Simulation summary

r²SCAN+rVV10 gives Te-Se-Ag glass (7 at.% Se and 6 at.% Ag, balance Te) (remark: a learned potential made the glass; this method failed its lab check; its conductivities tend to be low) a thermal conductivity (Allen-Feldman, 300 K) of 0.154 W/m·K and a thermal diffusivity at 300 K of 0.131 mm²/s.
r²SCAN+rVV10 predicts that amorphous Al52Hf48 oxide (remark: a learned potential made the glass; this method failed its lab check; its conductivities tend to be low) has a thermal conductivity (Allen-Feldman, 300 K) of 0.893 W/m·K and a thermal diffusivity at 300 K of 0.352 mm²/s.